Calculated properties

Q: What does PBEsol give for LiH (lithium hydride) [P6_3/mmc] (remark: doubtful)?
A: The mean nearest-neighbor separation is 1.882 Å, the lattice parameter a is 3.260 Å, the cell length c is 4.071 Å and the ⟨d⟩ from the Li site to its 4 NNs is 1.920 Å.

Task: estimate the r²SCAN result for the strontium magnesium sulfide Sr4MgS5 [I4/mmm].
Answer: directional harmonic mean hole mass ⟨1/mh*⟩⁻¹ 0.691 m0, G_Hill 35.98 GPa, Young's modulus (Voigt–Reuss–Hill average) 88.38 GPa, C11 98.00 GPa and C12 40.63 GPa

Q: What does r2SCAN+SOC give for intermetallic MgHf2Pt4Zn [R-3m] (under uniaxial strain of -1.2% in the [0001] direction)?
A: The calculated bandgap is 0.0 eV.

Task: estimate the r²SCAN result for intermetallic MoAu2 [P6/mmm].
Answer: ΔEf 0.3 eV atom⁻¹